Calculated properties

When the Ti2NbGe2 (100) surface (P4/mbm) (6.8 Å thick layer) is calculated with LDA, the work function is 4.3 eV.

We ran PBEsol on the Zr2CSi (100) surface (Pmn21) (9.6 Å thick layer) and found that its work function is 3.4 eV.